{"formula": "Sr4MoO6", "sg": "R-3c", "xc": "r²SCAN", "formation enthalpy [eV/atom]": -2.8}
{"formula": "BiCrO3", "sg": "Pnma", "xc": "r2SCAN+U", "G [GPa]": 88, "modulus of elasticity [GPa]": 228}
{"formula": "Ga2MgZn(111)", "sg": "P4/mmm", "xc": "r²SCAN", "E_surf [J/m²]": 0.6}
{"formula": "Sb8Te9", "sg": "R-3m", "xc": "r²SCAN", "theoretical density [g/cm3]": 6.13, "energy relative to competing phases [meV per atom]": -2, "cohesive energy (E_coh) [eV/atom]": 2.51}